- interstitial oxygen in a stack of amorphous HfO2 sandwiched between TiN(111) electrodes with 5.2 more O atoms per nm², 1.3 Å from the outermost atomic plane of the electrode at interface 1, 8.6×10¹³ cm⁻²: LAK (remark: one site in one model; the defect moves or rebonds away from this site; includes a wider rearrangement of the stack; only its sign was checked against measurements) change in n-type Schottky barrier height, ΔSBH_n (positive with rising EWF) 0.53 eV